Calculated properties

* uncovered (0001) face of cobalt, O atom (bonded to C, and to 2 Co of the surface) of intact adsorbed tBuCOOH, coverage 1.19 per nm²: RPBE ΔSCF on r2SCAN+rVV10 geometries (remark: its lab check passed, but had no case like this) O 1s core-level binding energy (CLBE, Fermi-level reference, aligned to one measured peak) 532.56 eV
* NF3 adsorbate on a bare β-Si3N4(0001) slab, coverage 0.67 per nm², intact: r2SCAN+rVV10 (remark: not checked against measurements; the surface is metastable, as it has a lower form; at best metastable, as a reacted form is lower in r2SCAN+rVV10) adsorbate binding energy Eb (more negative = stronger binding) -0.66 eV
* amorphous Ga2O3, O atom (bonded to 2 Ga; 2.78 Å from the defect) at interstitial H (charge -1; as H on metal; nearest metals Ga at 1.6 Å, Ga at 2.0 Å, Ga at 3.1 Å, Ga at 3.6 Å and Ga at 3.6 Å): LAK on r2SCAN geometries (remark: such values missed their lab check; a learned potential made the glass; usually not the lowest form at this charge; the sign means little, as η is near 1) electric quadrupole coupling constant C_Q of the O-17 nucleus -4.42 MHz
* Ru(0001) surface with a 1/4 ML p(2×2) oxygen adlayer in hcp hollow sites, C atom (bonded to 2 H, N and C; C-N 1.40 Å, C-C 1.52 Å; one of 3 alike) of intact adsorbed Hf(NEt2)4, coverage 0.57 per nm²: r2SCAN on r2SCAN+rVV10 geometries ground-state partial charge on C from Bader analysis 0.44 e, final-state Bader charge of C, including the core-hole charge -0.69 e, increase in the adsorbate's Bader electron population with the core hole (an overestimate of the charge transfer) 0.58
* Si(001)-(2×1) reconstructed surface with no other adsorbates, reaction CH3* + H* → CH4(g) (recombinative desorption) at facing atoms of two dimer rows (Si-CH3 and Ge-H), 2.36 nm² cell: HSE06-D3(BJ)//r2SCAN+rVV10 (remark: not checked against measurements; a bare dimer is flat rather than buckled in some state; a structure isn't fully relaxed) ΔE to the adsorbed products (before desorption) 1.59 eV
* wurtzite-type Al0.67Sc0.33N with zinc substituted on 4.17% and silicon on 4.17% of the cation sites, stress-free, one quasi-random Al28Sc16Si2Zn2N48 cell, uniform polarization reversal through the layered hexagonal structure: r2SCAN+rVV10 mean anion shift relative to the cation sublattice 1.071 Å, path-averaged effective charge of an anion -3.02 e
* Ta2AlC (space group #194), vacancy-mediated migration of iron, on Al's site, paired with a vacancy of Al: r2SCAN (remark: this method missed its lab check; diffusion in real samples may be far faster) Ea for diffusion, equilibrium cv, vs. bulk Al 3.89 eV
* gas-phase dissociative ionization e⁻ + SiF3(NEt2) → SiF2(NEt2)⁺ + F + 2 e⁻: CCSD(T)//ωB97X-D3(BJ) (remark: not checked against measurements) thermochemical onset at 0 K 13.94 eV
* clean (110) surface of GaAs, surface Ga atom (bonded to 3 As, and to Cl of the adsorbate; 0.4 Å below the adsorbate-free surface's top heavy atom; one of 2 alike) beside intact adsorbed TiCl4, coverage 0.74 per nm²: r2SCAN+rVV10 minimum bond distance r_min(Ga–As) 2.42 Å, d_max(Ga–As) 2.53 Å, Ga(surface)-Cl(adsorbate) bond distance 2.36 Å
* 4H-silicon carbide, point defect Ta_i, 4H polytype, charge +3, no free-carrier scattering, 1e20 defects/cm³, averaged over directions: PBEsol (partly with r2SCAN force constants) + T-matrix and Boltzmann transport (remark: the same calculation in r2SCAN missed its lab check on dopants that give free carriers; the defect's scattering is probably a little low; from a small supercell, whose images affect the defect strongly) lattice contribution to the thermal conductivity at 200 K 129 W/m·K, lattice contribution to the thermal conductivity at 400 K 75.9 W/m·K, lattice contribution to the thermal conductivity at 600 K 58.0 W/m·K
* uncovered (111) face of copper, surface Cu atom (bonded to 9 Cu, and to 2 Co of the adsorbate; level with the adsorbate-free surface's top heavy atom) beside intact adsorbed Co2(CO)8, coverage 1.14 per nm²: RPBE ΔSCF on r2SCAN+rVV10 geometries (remark: its lab check passed, but had no case like this; at best metastable, as a reacted form is lower) Cu 2p3/2 core-level binding energy (CLBE, Fermi-level reference, aligned to one measured peak) 932.74 eV, Cu 2p3/2 core-level shift with respect to the substrate line -0.07 eV
* gaseous Mo(vtms)(CO)4⁻, doublet, anion of: tetracarbonyl(vinyltrimethylsilane)molybdenum: ωB97X-D3(BJ) shortest centre–ligand Mo–C bond distance 1.940 Å, longest center-to-ligand Mo–C distance 2.326 Å, smallest ∠(C–Mo–C) 87 deg, widest angle at molybdenum between two Mo–C bonds 175 deg, smallest C-Mo-vtms angle 90 degrees, largest C-Mo-vtms angle 168 degrees